Simulation summary

Crystal; Symmetry; System; Theory; Result
Sc₂RuIn; #123; -; r²SCAN; theoretical energy band gap 0.00 eV
Sr₄Pt; #64; (0 1 0) facet; r²SCAN+rVV10; surface energy γ 0.40 J m⁻²
BeZnSi₂As₄; #121; -; HSE; "lattice contribution to the thermal conductivity at 300 K, maximum over all directions (Boltzmann transport, HSE06) 45.58 W m⁻¹ K⁻¹; κ_L enhancement of the isotopically pure crystal over natural abundance at 300 K in HSE06 5.6 %"
Sr₄N₂Cl₅; #71; (0 1 1) facet; r²SCAN+rVV10; ionization energy 4.68 eV